{"compound": "B4 ZnO", "system": "rhodium substituting for zinc, on 1 of 18 sublattice sites", "method": "PBEsol", "net spin moment of the cell [μB]": 3.075, "largest spin moment on one atom [μB]": 2.058}
{"compound": "CdMgTe₂", "space_group": "C2/m", "system": "neutral cadmium on the tellurium site (next to 4 Cd and 2 Mg), supercell size: 48 atoms, reference: pure elements", "method": "PBEsol", "formation energy [eV]": 0.97}